First-principles data

PBE0-D3(BJ) on r²SCAN+rVV10 geometries predicts that the reaction Si-N + HCl → Si-Cl + H-N of one molecule with one Si-N bond in Si₄₀O₄₀N₁₈C₁₀H₁₄ model of amorphous SiOCN with 11 at.% hydrogen (one 1.72 Å bond picked for low TS energy, with 1 O and 3 N on the attacked Si and 1 H and 2 Si on the leaving N, whose other bonds make 116° and 116° with the reacting bond) (remark: the same calculation in r2SCAN+rVV10 missed its lab check on reaction energies; the glass is a bond-switching model; the attacked bond doesn't fully break) has a reaction energy ΔE referenced to the isolated molecule and the bare glass, negative if favorable of -0.59 eV.

optB88-vdW//rev-vdW-DF2 predicts that the bond scission of adsorbed CH₂C(O)CHNCH that gives CH₂C(O)CHNC* and H* on copper (111) (remark: not checked against measurements) has an energy of reaction with all species adsorbed separately of 0.21 eV.

r²SCAN on r²SCAN+rVV10 geometries gives the reaction Si-Si + H2O → Si-OH + H-Si of one molecule with one Si-Si bond in hydrogenated amorphous silicon carbide (a-SiC:H, 42 at.% H, Si₄₀C₄₄H₆₀ cell) (at one 2.39 Å bond picked for a low transition state, with the attacked Si bonded to 2 C and 2 Si, and the leaving Si to 1 H, 2 C and 1 Si at angles of 98°, 116° and 116° to the bond) (remark: the same calculation in r2SCAN+rVV10 missed its lab check on reaction energies; the glass is a bond-switching model) a reaction energy ΔE referenced to the isolated molecule and the bare glass, negative if favorable of -0.65 eV.

RPBE//rev-vdW-DF2 gives the elementary step MoI₄* + SiI₃* → MoI₃* + SiI₄* on Si-terminated Mo₅Si₃(110) (remark: this method puts whole depositions too far uphill) an energy of reaction with all species adsorbed separately of -1.65 eV.

r²SCAN+rVV10 predicts that the etch step *GaCl2 + HF(g) → *GaCl2-F + H (on 1 N) (HF splitting its H-F bond) on GaN(0001), with three Cl for every four top Ga atoms (1.05 nm^2 surface supercell) (remark: not checked against measurements; other bonds change too; the polar slab has an unscreened field; the product isn't quite the equation's) has an energy of the product relative to the separated reactants of 0.37 eV.

RPBE//rev-vdW-DF2 gives the reaction C2H5* → C2H4* + H* on Si-terminated NbSi2(10-12) (remark: not checked against measurements) an energy of reaction with all species adsorbed separately of 0.39 eV.

rev-vdW-DF2 gives the reaction CH2CNC* → CH2C* + CN* on Ir(111) (remark: not checked against measurements) an energy of reaction with all species adsorbed separately of -0.40 eV.

RPBE//rev-vdW-DF2 predicts that the reaction Al(N(CH3)2)(C2H5)* → Al(N(CH3)2)* + C2H5* on Al-terminated Al3Ta(110) (remark: this method puts whole depositions too far uphill) has an energy of reaction with all species adsorbed separately of 0.71 eV.

optB88-vdW//rev-vdW-DF2 predicts that dissociation of adsorbed CCCC(C)O into CCCCC* and O* on Al-terminated θ-CuAl₂(001) (remark: not checked against measurements; the surface itself rearranges) has an energy of reaction with all species adsorbed separately of -1.44 eV.

r²SCAN+rVV10//rev-vdW-DF2 gives the reaction H2* + O* → OH* + H* on Mo(110) precovered with 8.0 O per nm² (1.12 nm² cell) (remark: not checked against measurements) an energy of reaction with all species adsorbed separately of -0.34 eV.

r²SCAN+rVV10//rev-vdW-DF2 gives the reaction SiH2OH* → SiH2* + OH* on Ru(10-15) (remark: not checked against measurements; a bond is so stretched that an adsorbate may be little more than its pieces) an energy of reaction with all species adsorbed separately of 0.02 eV.

r²SCAN+rVV10//rev-vdW-DF2 gives SiH₂Cl₂_ad → SiH₂Cl_ad + Cl_ad on the (010) facet of ScSi terminated by both Sc and Si (axis lengths c < a < b) (remark: not checked against measurements; the program warned about an electronic state) an energy of reaction with all species adsorbed separately of -0.84 eV.

r²SCAN+rVV10//rev-vdW-DF2 predicts that the elementary step SiH₄* + Br* → SiH₃* + HBr* on W(110) (remark: not checked against measurements) has an energy of reaction with all species adsorbed separately of 2.38 eV.

ωB97M-V//r²SCAN+rVV10 with a CCSD(T) cluster correction gives the reaction O-Sn(NMe2)3* → O-SnH(NMe2)2* + MeN=CH2 (β-hydride elimination; following O-H* + Sn(NMe2)4 → O-Sn(NMe2)3* + HNMe2; the grafted Sn is bonded to one O of the surface) on hydroxylated (101) surface of α-cristobalite SiO₂, 4.9 OH nm⁻², all single silanols (periodic surface cell, 1.63 nm²) (remark: not checked against measurements; other bonds change too) a reaction energy to the separated products of 1.39 eV, an energy change of reaction up to the adsorbed products of 0.46 eV and an energy required to desorb the gaseous product of 0.94 eV.

r²SCAN+rVV10//rev-vdW-DF2 gives the bond scission of adsorbed CCHCHC(O)CHC that gives CCHCHCCHC* and O* on rhodium (111) (remark: not checked against measurements; the slab's lower magnetic state isn't used) an energy of reaction with all species adsorbed separately of -0.38 eV.

RPBE//rev-vdW-DF2 gives the reaction Si2H6* → 2 SiH3* on Ni/Si-terminated NiSi(111) (remark: not checked against measurements) an energy of reaction with all species adsorbed separately of -1.56 eV.

r²SCAN+rVV10//rev-vdW-DF2 predicts that CH₂NH(a) → CHNH(a) + H(a) on RhAl(110)-Al/Rh (remark: not checked against measurements) has an energy of reaction with all species adsorbed separately of -0.38 eV.

RPBE//r²SCAN+rVV10 gives the reaction N-SiH2Cl* + N2H4 → N-SiH2(NHNH2)* + HCl (co-reactant's ligand exchange; following N-H* + SiH2Cl2 → N-SiH2Cl* + HCl; the grafted Si is bonded to one NH of the surface) on β-Si₃N₄(0001) substrate with reactive-site densities of 6.0 NH₂/nm² and 6.0 NH/nm² (periodic surface cell, 1.50 nm²) (remark: not checked against measurements; other bonds change too) an energy of reaction between isolated reactants and isolated products of 0.69 eV, an E(adsorbed products) − E(separated reactants), before desorption of 0.11 eV and an energy required to desorb the gaseous product of 0.58 eV.

r²SCAN+rVV10//rev-vdW-DF2 gives the elementary step H₂O* + I* → HI* + OH* on Al/Ni-terminated NiAl(110) (remark: not checked against measurements) an energy of reaction with all species adsorbed separately of 1.27 eV.

rev-vdW-DF2 gives the elementary step Ti(NH₂)* → Ti* + NH₂* on the N/Ti-terminated TiN(100) slab (remark: this method puts whole depositions too far uphill) an energy of reaction with all species adsorbed separately of 1.36 eV.

HSE06-D3(BJ)//r²SCAN+rVV10 predicts that the reaction Si-H* + MoOCl4 → Si-MoOCl3* + HCl on H-terminated 4H-SiC(0001) (one H per surface Si atom) (simulation cell cross-section 0.98 nm²) (remark: not checked against measurements; a structure isn't fully relaxed; its electronic state is in doubt; on the hexagonally stacked one of this polytype's two terraces; the product isn't quite the equation's) has an energy of the adsorbed products relative to the separated reactants of 1.14 eV.

RPBE//rev-vdW-DF2 gives the reaction CHC* → CH* + C* on Al/Sc-terminated Al3Sc(111) precovered with 13.8 Al per nm² (cell cross-section 1.16 nm^2) (remark: not checked against measurements) an energy of reaction with all species adsorbed separately of -0.76 eV.

r²SCAN+rVV10//rev-vdW-DF2 gives CH₂CHCH* → CHCHCH* + H* on the Si-terminated tetragonal MoSi₂(112) surface (remark: not checked against measurements) an energy of reaction with all species adsorbed separately of 0.34 eV.

RPBE//rev-vdW-DF2 gives bond scission in MoO(NH₂)(OH)* to give MoO(NH₂)* and OH* on a β-Mo₂N(001) slab terminated by Mo and N atoms (remark: this method puts whole depositions too far uphill) an energy of reaction with all species adsorbed separately of 0.07 eV.